DFT results

LDA on r²SCAN+rVV10 geometries predicts that a free-standing (001) film of 6 cation layers cut from monoclinic (P21/c) Hf0.5Zr0.5O2 (Hf and Zr in alternate planes, 2×1 cell, bare, doped with 2 Sm for Hf and 1 O vacancy per 53 Å² cell, dopants in the outermost cation layer at the face with the lower vacuum level before doping) (remark: the same calculation in r2SCAN+rVV10 missed its lab check; includes a rearrangement of a face with the dopants in the middle) has an energy of segregation from the centre of the film (negative if favourable) of -0.940 eV per Sm.